DFT results

Fe2Co4SiGe3 in Pmm2 / OFR2 (remark: doubtful: it includes the strain energy of another functional's geometry) / excess enthalpy over a mechanical mixture of Pmma FeCo2Ge2 and Pmma FeCo2Si2 3.372 meV atom⁻¹
WC-type ruthenium monoboride / TM / DOS near E_F (about ±0.4 eV) 0.305 states/eV per atom
MgAg2SnSe4 in I-4, no. 82, Pb at the Ag position (site 2 of 2), 1-in-8 replacement / DFT-r2SCAN / length of lattice vector a 6.225 angstrom / unit-cell edge length c 11.68 angstrom / average bond length at the dopant site (4 nearest neighbors) 2.938 angstrom / change in cell volume per atom 3.173 %
Ca2PtAs2 in C2/m / DFT-PBEsol / frequency of the lowest Γ-point optical mode (negative values denote imaginary frequencies) 32.34 cm^-1
Rb2Pt3S4 in Fmmm, no. 69, neutral H in an interstitial position, 36 atoms per supercell, pure elements as reference / DFT (LDA) (remark: doubtful: it includes the strain energy of another functional's geometry) / E_form 0.9 eV
CsRbTlSb in Imm2, no. 44, (010) surface plane, slab thickness = 12.4 Å / r2SCAN+SOC / ionization potential 1.8 eV
CaCu11Si in P-1, no. 2, neutral vacant Cu site (next to 10 Cu), 26-atom host supercell / DFT-PBEsol / DOS near E_F (about ±0.4 eV) 0.330 states/eV per atom
V2GeO6 in C2/m, no. 12, (100) surface plane, slab thickness = 13.8 Å / DFT-HSE06 / highest spin moment of any atom 0.854 μB
IrRh5Sn8 in P-1, no. 2 / DFT-PBEsol / mean Ir–neighbor distance (8 nearest neighbors) 2.712 angstrom
ZrAl17B36 in R-3m, no. 166 / DFT-HSE06 / DOS near E_F (about ±0.4 eV) 0.091 states/eV per atom
ordered SiSe0.5S0.5 in C2, no. 5 / RPA@r2SCAN / excess enthalpy over a mechanical mixture of C2/m SiS and C2/m SiSe 1.327 meV atom⁻¹
TaMo2Se6 in Cm, no. 8 / r2SCAN+D3(BJ) / mean layer spacing 6.373 angstrom
GeBi2Se4 in R-3m, sheet, 2 layers / TASK / ionization potential 5.6 eV
Mo3S5Te in Cm, no. 8 / rVV10 / atomic volume 20 Å³/atom
Pt2AgB in P21/m, no. 11, Zn at the Ag position, 1-in-8 replacement / r2SCAN+rVV10+SOC / DOS near E_F (about ±0.4 eV) 0.255 states/eV per atom
W5MoN6 in P3m1, no. 156, Nb at the W position (site 5 of 5), 1-in-20 replacement / DFT-r2SCAN / substitutional energy -1.1 eV